First-principles data

PBE run on beta-GaAlO3, (100) facet, 17.5 Å film finished: IP = 6.8 eV
PBE+D3 run on Al3PAs2 (P3m1), (11-20) facet, 7.9 Å film finished: IP = 5.5 eV
HSE06+D3(BJ)-ATM run on In2Al3Sb5 (R3m), (11-20) surface, 9.0 Å film finished: IP = 5.1 eV
RPBE+D3 run on CdSiCS (P3m1), (11-20) surface, 10.0 Å film finished: IP = 4.7 eV
PBE run on ordered AlP0.2As0.8 (R3m), (11-20) facet, 8.0 Å film finished: IP = 5.4 eV
PBEsol run on copper tantalum sulfide (CuTaS3) (Pnma), (001) facet, 5.8 Å film finished: IP = 5.5 eV
PBE run on ordered In0.2Al0.8Sb (R3m), (11-20) facet, 6.7 Å film finished: IP = 4.8 eV
HSE06 run on InGaPSb (P3m1), (11-20) surface, 8.4 Å film finished: IP = 5.3 eV
r2SCAN run on Ge4H, free-standing 2D crystal, with Br for the outermost H finished: IP = 5.7 eV
PBE0@PBE run on AgP2BiSe6 (R-3), sheet, 2 layers (remark: doubtful: the k-mesh, or the interpolation on it, may be too coarse) finished: IP = 6.4 eV
PBE run on rock-salt PbSe (Fm-3m), (001) surface, 6.1 Å film finished: IP = 4.3 eV
revPBE run on BiSb3Se2Te4 (Cm), (010) facet, 8.4 Å film finished: IP = 4.8 eV
PBE+D3(BJ) run on barium lanthanum chloride (BaLa2Cl8) (C2/m), (100) facet, 12.6 Å film finished: IP = 7.2 eV
r2SCAN run on Al4C2Si, (11-20) film, about 7 Å thick (on the ordered crystal's own axes), with Ge for the outermost Si finished: IP = 4.3 eV
PBE run on GeSiO4 (C2221), (110) surface, 5.1 Å film finished: IP = 8.4 eV
r2SCAN run on cubic diamond (carbon), (111) facet, 10.3 Å film, hydrogen-capped finished: IP = 3.6 eV
HSE06@PBE run on diamond cubic Si (Fd-3m), (001) surface, 6.8 Å film, hydrogen-capped finished: IP = 5.7 eV
PBEsol run on lithium bismuth antimonide (Li9Bi2Sb) (Immm), (001) facet, 14.0 Å film finished: IP = 3.9 eV
AM05 run on ordered CdS0.8Se0.2 (R3m), (11-20) facet, 4.2 Å film finished: IP = 5.8 eV
PBE+D3 run on SiS2 (P21/c), sheet, 3 layers finished: IP = 6.5 eV
PBEsol run on Na3LiAgCl3Br2 (Imm2), (100) surface, 6.0 Å film finished: IP = 4.9 eV
PBE run on ordered Hf0.5Zr0.5O2 (P21), (100) facet, 10.1 Å film finished: IP = 7.0 eV
revPBE+D3(BJ) run on PbGeO4 (Cmmm), (010) facet, 10.3 Å film finished: IP = 7.0 eV
optB88-vdW run on BiSbSeTe2 (R3m), free-standing 2D crystal, 3 layers (remark: doubtful) finished: IP = 4.6 eV